Simulation summary

compound & space group & case & functional & result \\
\hline
K$_2$FeGeTe$_4$ & No. 121 & under uniaxial strain of +1% in the [001] direction & hybrid DFT (HSE06) & maximum atom-resolved spin moment 3.588 Bohr magnetons; E$_{strain}$ 0.093 meV/atom; stress along the uniaxial loading direction (positive for tension) 0.639 GPa \\
LiAgTa2Se6 & R3 & - & hybrid DFT (HSE06) & calculated band-gap energy 1.21 eV \\